Computed values

A two-dimensional structure of BrGeI (biaxial in-plane strain ε = +1.5%) was studied in HSE06@PBE, where its calculated energy band gap equals 3.01 eV.